When MnB4 (Pnnm) is calculated with v2-sregTM, the N(E) within ~0.2 eV of E_F is 0.134 states/eV per atom, the spin polarization ratio near the Fermi energy is -25.86 % and the maximum site-projected spin moment is 0.616 μ_B.